Calculated properties

| compound | symmetry | system | method | calculated band gap [eV] | experimental value |
|---|---|---|---|---|---|
| Ti2InN | R3m | - | PBEsol | 0.00 | Ti2InN (Cr2AlC type, P63/mmc): band gap 0 eV (a metal, no gap) |
| MnO4 | P2/m | spins alternating (010) planes | TM | 0.00 | - |